C₁₃H₁₇F₂N₅O₂Pt in P1̄, no. 2 by rVV10 (remark: doubtful) → electron effective mass 2.85 m₀